First-principles data

Si(CH3)3(OH) adsorbed on the Mo(110) surface; rev-vdW-DF2; closest O(ads)–Mo(surf) contact: 2.23 Å; r_max(C–Si), adsorbate-internal bonds: 1.87 Å; d(Si–O) in the adsorbate: 1.73 Å